Computed values

At the r²SCAN+U+rVV10 level, cobalt(II) hexafluoroarsenate (P-1) shows a bulk layer spacing d of 7.95 Å and a distance of closest approach between atoms of different layers of 2.82 Å.

According to r²SCAN+rVV10, SrPu3Br8 (R-3m) has a bulk layer spacing d of 5.92 Å and a distance of closest approach between atoms of different layers of 3.82 Å.

At the r²SCAN+rVV10 level, Ba3InGa (Cmcm) shows a bulk layer spacing d of 11.87 Å and a distance of closest approach between atoms of different layers of 4.84 Å.

According to r²SCAN+rVV10, Sr6PdP (C2/m) has a bulk layer spacing d of 6.52 Å and a distance of closest approach between atoms of different layers of 4.43 Å.

According to r²SCAN+rVV10, C2H7NaO4S2 (Pna21) has a bulk layer spacing d of 11.68 Å and a distance of closest approach between atoms of different layers of 2.29 Å.

According to r²SCAN+rVV10, GePO3F (P2_1/c) has a bulk layer spacing d of 6.21 Å and a distance of closest approach between atoms of different layers of 2.69 Å.

According to r²SCAN+rVV10, GaPSe4 (P2_1/c) has a bulk layer spacing d of 6.23 Å and a distance of closest approach between atoms of different layers of 3.53 Å.

At the r²SCAN+rVV10 level, NbNi2Te3 (P2_1/m) shows a bulk layer spacing d of 6.88 Å and a distance of closest approach between atoms of different layers of 3.86 Å.